Calculated properties

When ScHfSb [P4/nmm] is calculated with DFT (r2SCAN), the mass density is 8.37 g/cm³, the decomposition energy ΔE$_d$ (compound minus competing phases) is 18 meV atom⁻¹, the atomisation energy per atom is 5.07 eV/atom and the electronic density of states at the Fermi level N(E$_F$) is 0.82 per eV per atom. We ran ensemble Monte Carlo (on r2SCAN's valleys corrected by HSE06) on Ag2AlBS4 [I-4] and found that its drift velocity of electrons in an electric field of 100 kV/cm is 1.42 10⁷ cm/s. When CuFeGa$_4$O$_8$ [I$\bar{4}$m2] is calculated with r2SCAN+U (remark: the magnetic order is undecided), the max. atomic moment is 3.50 μ_B, the magnetisation μ$_{0M}$ is 0.40 T and the abs((N_↑ − N_↓)/(N_↑ + N_↓)) at E$_F$ is 100 %. When ScSeS [C2/m] is calculated with r2SCAN+rVV10, the ΔE$_f$ is -1.66 eV/atom. We ran HSEsol on In$_2$GeSe [I$\bar{4}$2d] and found that its mean atomic volume is 28.7 Å3/atom. When Ca3SnSe4 [R-3m] (temperature: 300) is calculated with derived from AMSET without the carriers' screening of phonons (r2SCAN's bands fitted to HSE06's, with spin-orbit coupling), and from the phonons' Boltzmann equation (r2SCAN), the n-type zT_max at 600 K with κ$_{lat}$ extrapolated from 300 K is 0.122. When Sr$_2$ZnAsN [P2$_1$/m] is calculated with r2SCAN+rVV10, the mean atomic volume is 22.3 Å3/atom. We ran HSE06 with spin-orbit coupling on BiSbTe$_3$ [R3m] and found that its energy gap E$_g$ from the HSE06 hybrid functional with spin–orbit interaction is 0.00 eV. We ran DFT (r2SCAN) on the (10-11) surface of SrNi2F6 [P-31m] and found that its IP is 6.20 eV. When a Zr$_2$PtSi$_2$(0 1 1) slab [Immm] is calculated with DFT (r2SCAN), the work function is 3.90 eV. When MgBe$_2$As$_2$ [P$\bar{3}$m1] is calculated with hybrid DFT (HSE06), the theoretical VBM–CBM gap is 0.95 eV. When K2Zn(NH2)4 [P-1] is calculated with hybrid DFT (HSE06), the theoretical E$_g$^dir is 3.63 eV.